Computed values

Calculations on Lu substituting for La in LaCuO2 [P63/mmc] (1 in 8) with SCAN+rVV10 (remark: doubtful: the cell isn't fully relaxed) yield a substitution energy of 0.22 eV.
Calculations on tetragonal Ti2MoSb [No. 123] with PET-OMat-S (machine-learned potential) yield an isotropic shear modulus μ (Hill approximation) of 50.12 GPa, a VRH-averaged elastic modulus E of 134.3 GPa, an elastic stiffness c11 of 203.3 GPa, an elastic stiffness c12 of 106.3 GPa, an elastic stiffness c13 of 98.93 GPa and an elastic stiffness c33 of 247.0 GPa.
With HSE06, we obtain for a film, in (110) orientation, of PbO2 (thickness ≈ 9 Å, S substituted for the outermost O) an ionization potential (IP) of 7.57 eV.
Calculations on SrCu2Sn [R-3m] with PBEsol yield a Debye temperature (elastic) of 255.3 K.
Calculations on the (100) surface plane of tetragonal Zr2N2O [No. 139] (film 8.0 angstroms in thickness) with SevenNet-l3i5 (machine-learned potential) yield an E_surf of 0.88 J m⁻².
With r²SCAN, we obtain for Sn substituting for Sb in In4P2AsSb [P-4m2] (1 in 4) (remark: doubtful) a net spin magnetisation per cell of 0.259 Bohr magnetons and a maximum spin magnetic moment on a single atom of 0.059 Bohr magnetons.
With HSE06, we obtain for Hg at the Ag position (Hg_Ag) in monoclinic Ag2SiTe3 [No. 8] (1 of 12 replaced) a calculated width of the largest electronic gap close to EF of 0.787 eV and a calculated energy gap between occupied and unoccupied states of 0.000 eV.
Calculations on triclinic PbFe2P4O14 [No. 2] with PBEsol+DMFT (remark: not the ground state) yield a largest screened d-shell local moment in the paramagnetic phase of 4.727 Bohr magnetons and a largest instantaneous d-shell magnetic moment of 4.752 Bohr magnetons.
Calculations on Sn substituting for Te in BeTe [F-43m] (1 in 27) with r2SCAN0 yield a net spin magnetisation per cell of 2 Bohr magnetons and a maximum spin magnetic moment on a single atom of 0.536 Bohr magnetons.
Calculations on Zr at the Ta position (Zr_Ta) (12-fold site) in rhombohedral Ta7Cu6 [No. 166] (1 of 28 replaced) with r2SCAN+SOC (remark: doubtful: it includes the strain energy of another functional's geometry) yield a substitution energy of 0.27 eV.
Calculations on monoclinic Pb3S2Se [No. 8] with HSE06 yield a calculated width of the largest electronic gap close to EF of 0.919 eV and a calculated energy gap between occupied and unoccupied states of 0.919 eV.
With r²SCAN, we obtain for a film, in (100) orientation, of YPd2Si2 (approximately 8 Å thick) (remark: doubtful) a N(E) within ~0.2 eV of EF of 0.530 states/eV per atom.
Calculations on S at the N position (S_N) in cubic Ti3Zn3N [No. 227] (1 of 4 replaced) with AM05 yield a N(E) within ~0.4 eV of EF of 0.713 states/eV per atom.
Calculations on monoclinic Li2ZnSiSe2Te2 [No. 5] with HSE06 yield a calculated Eg of 2.32 eV.
Calculations on the (010) surface plane of orthorhombic YbBr2 [No. 58] (film 13.5 angstroms in thickness) with HSE06 yield an average nearest-neighbor distance of 2.837 angstrom, a slab thickness d between the centres of the outermost atoms of 12.97 angstrom and a minimum atomic pair distance r_min of 2.791 angstrom.
Calculations on rhombohedral NaLi5O6 [No. 155] with PBEsol yield a hole conductivity effective mass (directional harmonic mean) of 2.004 m₀ and a highest zone-center phonon frequency of the computed cell of 814.4 1/cm.
With BEEF-vdW, we obtain for Ag at the Sc position (Ag_Sc) in trigonal Sc2C [No. 164] (12.5% Ag doping) a N(E) within ~0.4 eV of EF of 0.558 states/eV per atom.
With LDA, we obtain for Sb at the S position (Sb_S) (site 2 of 2) in orthorhombic SeS [No. 19] (1 of 16 replaced) a net spin magnetisation per cell of 0.956 Bohr magnetons and a maximum spin magnetic moment on a single atom of 0.338 Bohr magnetons.
With PBEsol, we obtain for orthorhombic Ba3SrMg2S4Br4 [No. 38] a ΔE_mix vs. I4/mmm Ba2MgS2Br2 and I4/mmm Sr2MgS2Br2 of 1.361 meV atom⁻¹.
With r2SCAN+SOC, we obtain for the (010) surface of HfIrAl2 [Cmcm] (14.3 Å film) (remark: doubtful: it includes the strain energy of another functional's geometry) an E_surf of 1.99 J m⁻².
With r2SCAN+SOC, we obtain for tetragonal HfTaSi [No. 129] a V/N of 17.7 Å³/atom.
Calculations on neutral interstitial W (W_i) in monoclinic W4STe7 [No. 6] (24-atom cell, chemical potentials of the pure elements) with r2SCAN+rVV10 yield an energy of formation of 3.87 eV.
Calculations on the (010) surface plane of monoclinic Sr2PdAg [No. 11] (film 6.9 angstroms in thickness) with r²SCAN yield a vacuum work function of 2.84 eV.
With r²SCAN, we obtain for orthorhombic Y4Cd4Al3Ga [No. 44] a N(E) within ~0.4 eV of EF of 0.544 states/eV per atom.
With PBEsol, we obtain for the (001) surface of Sc3MnC3 [Cmcm] (11.7 Å film) a vacuum work function of 3.65 eV.
Calculations on Se at the Si position (Se_Si) in β-Lu2Si2O7 (1 of 6 replaced) with HSE06 yield a substitution energy of 8.13 eV.
Calculations on vanadium at the Ti position in tetragonal ScTi2Fe3 [No. 123] (1 of 8 replaced) with PBEsol yield a substitution energy of 0.17 eV.
Calculations on Ga at the Ge position (Ga_Ge) (site 2 of 4) in trigonal SnGe2Se2Te [No. 156] (1 of 12 replaced) with HSE06 yield a calculated energy gap between occupied and unoccupied states of 0.000 eV.
Calculations on a 2D form of monoclinic HfTiSSe3 [No. 6] (2-layer slab) with LDA yield a N(E) within ~0.2 eV of EF of 0.166 states/eV per atom.
With HSE06, we obtain for ThCr2Si2-type SrCo2Si2 (remark: doubtful: it includes the strain energy of another functional's geometry) an enthalpy of formation of -0.32 eV per atom.
With HSE06, we obtain for the (100) surface plane of orthorhombic Ti3Pt3Ge2Si [No. 44] (film 8.3 angstroms in thickness) (remark: doubtful: it includes the strain energy of another functional's geometry) an E_surf of 2.25 J m⁻².
Calculations on the (0001) surface plane of trigonal Nb5Mo4 [No. 164] (film 8.3 angstroms in thickness) with HSE12 (remark: doubtful: it includes the strain energy of another functional's geometry) yield an E_surf of 2.84 J m⁻².